First-principles data

When a neutral Te vacancy (site 4 of 4) in Bi3Te2Se (P3m1) (36-atom cell) is calculated with PBE+D3(BJ), the computed electronic gap between occupied and empty levels is 0.133 eV. When ferroelectric LiTaO₃(11-20) surface (R3c, No. 161) (film 7.6 angstroms in thickness) is calculated with DFT (LDA), the average distance from each atom to its closest neighbor is 1.888 Å, the separation of the film's two opposite outermost atomic planes is 7.426 Å and the minimum atomic pair distance r_min is 1.786 Å. When NaBiO₂(001) surface (C2/c, No. 15) (film 9.6 angstroms in thickness) is calculated with PBE+D3, the conduction band minimum below the vacuum level is 2.62 eV. When a neutral P vacancy (next to 2 Al and 2 In) in InAl2P3 (Imm2) (30-atom cell) is calculated with DFT-PBEsol, the mean outward displacement of first-shell atoms from the defect site is -0.212 Å and the maximum host-atom displacement Δr_max is 0.482 Å. We ran DFT-PBE on the point defect Zr(Hf) in Hf₃NbN₄ (Pm-3m, No. 221) (8.33% Zr substitution) and found that its unit cell dimension a is 4.519 Å, its average of the 6 shortest interatomic distances from the doping site is 2.295 Å and its change in average atomic volume is 0.277 %. We ran DFT-r2SCAN on LiFeSTe (P3m1, No. 156) and found that its density of states within about 0.4 eV of the Fermi energy is 0.620 states/eV per atom. We ran AM05 on L10 FePd(110) surface (film 9.6 angstroms in thickness) and found that its work function φ is 4.35 eV. When the neutral point defect V(Al) in LaBiAl₂O₆ (I-42m, No. 121) (pure-element reservoirs, 40-atom supercell) is calculated with DFT-PBEsol, the energy of formation is 11.28 eV.